DFT results

With r²SCAN-D4//PBE0-D3(BJ), we obtain for the gas-phase reaction SiMe(NH2)3 → SiMe(NH2)2 + NH2 (remark: not checked against measurements) a bond dissociation energy at 298 K (as an enthalpy) of 437.6 kJ/mol.